Computed values

We ran r²SCAN on Nb4Al2CN (P-3m1) and found that its average Bader volume of Nb is 14.9 Å³, its average Bader volume of Al is 16.9 Å³, its average Bader volume of C is 10.6 Å³ and its average Bader volume of N is 10.3 Å³.
We ran r²SCAN on intermetallic SrY2Ga2 (P4/mbm) and found that its average Bader volume of Y is 21.3 Å³, its average Bader volume of Sr is 22.6 Å³ and its average Bader volume of Ga is 35.4 Å³.
When Tl2Hg3Br8 (thallium mercury bromide) (C2/m) is calculated with r2SCAN+rVV10, the average Bader volume of Tl is 31.7 Å³, the average Bader volume of Hg is 24.6 Å³ and the average Bader volume of Br is 36.2 Å³.
When Rb3OI (P6_3/mmc) is calculated with r2SCAN+rVV10, the average Bader volume of Rb is 29.7 Å³, the average Bader volume of O is 20.5 Å³ and the average Bader volume of I is 61.6 Å³.
When Hf2SbSe6 (C2/m) is calculated with r2SCAN+rVV10, the average Bader volume of Hf is 13.1 Å³, the average Bader volume of Sb is 19.3 Å³ and the average Bader volume of Se is 31.9 Å³.
When RbLiNpSe3 (rubidium lithium neptunium selenide) (Cmcm) is calculated with r2SCAN+rVV10, the average Bader volume of Rb is 28.2 Å³, the average Bader volume of Li is 3.5 Å³, the average Bader volume of Np is 20.4 Å³ and the average Bader volume of Se is 38.5 Å³.
When C2H11N2O4P (P2_1/c) is calculated with r2SCAN+rVV10, the average Bader volume of C is 7.8 Å³, the average Bader volume of H is 3.7 Å³, the average Bader volume of P is 2.9 Å³, the average Bader volume of O is 17.4 Å³ and the average Bader volume of N is 13.2 Å³.
We ran r²SCAN on RbNa2VO4 (rubidium sodium vanadium oxide) (I-42m) and found that its average Bader volume of Rb is 24.7 Å³, its average Bader volume of Na is 9.2 Å³, its average Bader volume of V is 7.6 Å³ and its average Bader volume of O is 18.6 Å³.
We ran r²SCAN on intermetallic Cr3RhIr2 (Imma) and found that its average Bader volume of Cr is 9.8 Å³, its average Bader volume of Rh is 16.3 Å³ and its average Bader volume of Ir is 18.0 Å³.
We ran r²SCAN on La2Rh3Si (lanthanum rhodium silicide) (R-3m) and found that its average Bader volume of La is 19.4 Å³, its average Bader volume of Rh is 19.0 Å³ and its average Bader volume of Si is 15.2 Å³.
When titanium sesquisulfide (Ti2S3) (C2/m) is calculated with r²SCAN, the average Bader volume of Ti is 9.2 Å³ and the average Bader volume of S is 23.0 Å³.
When Sc5Mg (Cm) is calculated with r²SCAN, the average Bader volume of Sc is 22.5 Å³ and the average Bader volume of Mg is 23.8 Å³.
When Ti5Si2Te (I4/mcm) is calculated with r²SCAN, the average Bader volume of Ti is 12.2 Å³, the average Bader volume of Si is 20.5 Å³ and the average Bader volume of Te is 28.5 Å³.
When Y2CSb (P63/mmc) is calculated with r²SCAN, the average Bader volume of Y is 15.4 Å³, the average Bader volume of C is 21.1 Å³ and the average Bader volume of Sb is 36.7 Å³.
When La2RuSe (lanthanum ruthenium selenide) (P4mm) is calculated with r2SCAN+rVV10, the average Bader volume of La is 23.3 Å³, the average Bader volume of Ru is 32.4 Å³ and the average Bader volume of Se is 31.5 Å³.
When intermetallic Ba6PtCuAu2 (R3) is calculated with r²SCAN, the average Bader volume of Ba is 39.2 Å³, the average Bader volume of Pt is 46.3 Å³, the average Bader volume of Cu is 44.8 Å³ and the average Bader volume of Au is 49.7 Å³.